DFT results

LAK on r²SCAN geometries predicts that a Ga atom (neighbours O at 1.81, 1.83 and 1.92 Å; H at 1.65 Å; nearest metal Zn at 3.06 Å; 1.65 Å from the defect) at an O vacancy holding two H (charge +2; as one H on metal and a hydroxyl; the missing O was bonded to 1 In, 1 Ga and 2 Zn; nearest metals Ga at 1.9 Å, Zn at 2.1 Å, Zn at 2.5 Å, In at 2.6 Å and Ga at 3.5 Å) in non-crystalline InGaZnO4 formed by cooling at 3 kelvin per picosecond (remark: such values missed their lab check; a learned potential made the glass; includes a lasting rearrangement of the glass) has a ⁷¹Ga C_Q of -14.1 MHz and a η_Q of 0.26.
RPBE//rev-vdW-DF2 gives the reaction SiCl3OC(CH3)(CHC(CH3)(O))* → acac* + SiCl3* on Si-terminated MnP-type RhSi(011) (axes b < a < c) (acac: acetylacetonate) (remark: not checked against measurements; a lower, chelated state may have been missed) a surface reaction energy ΔE, each adsorbate in its own cell of 0.09 eV.
r²SCAN+rVV10 predicts that tetragonal (P42/nmc) Hf0.5Zr0.5O2 with Y on 6.25% of the cation sites and compensating vacancies on 1.56% of the O sites (clamped to the polar phase's (001) plane at +1% biaxial strain, in its own lowest orientation, one quasi-random Hf15Zr15Y2O63 cell) (remark: the tetragonal cell is distorted, and is tetragonal only on average) has an effective coordination number of oxygen of 3.2 and a mean bond length around O of 2.144 angstrom.
r²SCAN+rVV10 predicts that initially bare Mo(100), after adsorbing 5.1 Cl per nm² (0.79 nm² cell) (remark: a rebuilt layer, which a real surface needn't reach; r2SCAN+rVV10's magnetism here may be an artefact) has a back-bond scission count per cell of 4.